crystal & case & theory & remark & C 1s XPS binding energy referred to the vacuum level of the surface before adsorption and calibrated to a single measured peak [eV] \\
\hline
amorphous SiO2 surface at a coverage of 4.1 Si-CH3 groups per nm² & C atom (in C2H4O; bonded to 3 H and C) of reacted MeCHO (turned into C3H7O (with CH3 from the slab, on Si)), coverage = 0.69/nm2 & r2SCAN ΔSCF on r2SCAN+rVV10 geometries & its lab check passed, but had no case like this; one small patch, and a learned potential made the glass; other products may be lower & 289.60 \\